Simulation summary

Q: What does r²SCAN give for Sr2TiAlO6 in Fm-3m?
A: The bulk modulus B is 178 GPa.

Q: What does vdW-DF-cx give for 1T-NbSe2 in #164 (uniaxial strain ε = +0.75% along [1-100]) (remark: without LO-TO splitting)?
A: The maximum zone-center phonon frequency (no LO-TO splitting) is 303 1/cm.

Q: What does PBEsol give for Ca3Mg2Cu2P4 in #164 (remark: doubtful: the gap is so narrow that the bands may be inverted)?
A: The hole eff. mass (directional harmonic avg.) is 0.198 m_0.

Q: What does PBEsol give for KNaLiVTe4 in #82 (remark: without LO-TO splitting)?
A: The maximum zone-center phonon frequency (no LO-TO splitting) is 310 1/cm.

Q: What does r²SCAN give for CdHg3ZnSe5 in #44 (P = 2 GPa)?
A: The average volume per atom is 27.0 Å³/atom.

Q: What does r²SCAN give for Ta2Pb in I4/mmm (-2.4% biaxial strain in the (110) plane) (remark: without LO-TO splitting)?
A: The maximum zone-center phonon frequency (no LO-TO splitting) is 176 1/cm.

Q: What does PBEsol give for Lu2BiSbO6 in #146 ((0001) biaxial strain, ε = -0.5%)?
A: The lowest zone-center optical phonon frequency (negative if imaginary) is 76.47 1/cm, the one-third of the trace of the high-frequency dielectric tensor is 5.166, the polarization-averaged long-wavelength refractive index is 2.273 and the optical anisotropy Δn (ne − no) is -0.050.

Q: What does PET-OMat-S+D3(BJ) (machine-learned potential) give for I8BrCl3 in P1?
A: The ΔHf is -0.53 eV per atom.

Q: What does TASK give for NaHTe in #11?
A: The average electron effective mass is 0.63 m_0.

Task: estimate the r²SCAN result for Nb4InC2S in P-6m2.
Answer: average volume per atom 14.8 Å³/atom

Task: estimate the LDA result for Cd2Mg4S5Se in R3m.
Answer: ΔHf -1.14 eV per atom

Task: estimate the r²SCAN result for CoNiGe2Si2 in #166.
Answer: c-axis resistivity scaling figure of merit (ρ0λ) 18.66 10⁻¹⁶ Ω m²